First-principles data

compound & case & functional & remark & thermochemical reaction threshold ΔE(0 K) [eV] \\
\hline
gas-phase DEA reaction PtOCl + e⁻ → PtCl + O⁻ & - & ωB97M-V//ωB97X-D3(BJ) & not checked against measurements; unsure, as CCSD(T) disagrees; a ground state's spin is unsure; spin-contaminated & 2.13 \\
gas-phase ion-pair formation e⁻ + SiH2(OMe)2 → SiH(OMe)2⁺ + H⁻ + e⁻ & - & ωB97M-V//ωB97X-D3(BJ) & not checked against measurements & 9.53 \\
gas-phase ion-pair formation e⁻ + PH2(OiPr) → PH2⁻ + OiPr⁺ (rearranged) + e⁻ & - & CCSD(T)//ωB97X-D3(BJ) & not checked against measurements & 7.88 \\
gas-phase dissociative electron attachment e⁻ + HNEtMe → CH2NHMe⁻ + CH3 & parent molecule: ethylmethylamine & PBE0-D3(BJ)//ωB97X-D3(BJ) & not checked against measurements & 3.99 \\
ion-pair process e⁻ + Ni(C2H4)(CO)3 → [Ni(CO)3]⁻ + [C2H4]⁺ + e⁻ (gas phase) & - & PBE0-D3(BJ)//ωB97X-D3(BJ) & not checked against measurements & 9.70 \\
gas-phase dissociative ionization e⁻ + Rh(NMe2) → Rh + NMe2⁺ + 2 e⁻ & - & r²SCAN-D4//ωB97X-D3(BJ) & not checked against measurements; a ground state's spin is unsure; an atom's spin-orbit lowering may be too small; the ion is taken intact, though it has a lower isomer & 10.86 \\
the gas-phase dissociative electron attachment e⁻ + SbH2Cl → SbHCl + H⁻ & - & B2GP-PLYP-D3(BJ)//ωB97X-D3(BJ) & not checked against measurements & 2.10 \\
gas-phase dissociative electron attachment e⁻ + PtMe3 → PtMe2⁻ + CH3 & - & ωB97M-V//ωB97X-D3(BJ) & not checked against measurements & 0.35 \\
the gas-phase dissociative ionization e⁻ + TiH3(SH) → TiH3 + SH⁺ + 2 e⁻ & - & r²SCAN-D4//ωB97X-D3(BJ) & not checked against measurements & 13.82 \\
the gas-phase dissociative ionization e⁻ + SbCl4 → SbCl3 + Cl⁺ + 2 e⁻ & - & B2GP-PLYP-D3(BJ)//ωB97X-D3(BJ) & not checked against measurements & 13.75 \\
gas-phase ion-pair formation e⁻ + CuCp(PMe3) → CuCp⁻ + PMe3⁺ + e⁻ & - & PBE0-D3(BJ)//ωB97X-D3(BJ) & not checked against measurements; a structure keeps a stray imaginary mode & 9.01 \\
dissociative electron ionisation of an isolated CHFClBr molecule giving neutral CHFBr, Cl⁺ and 2 outgoing electrons & - & r²SCAN-D4//ωB97X-D3(BJ) & - & 16.33 \\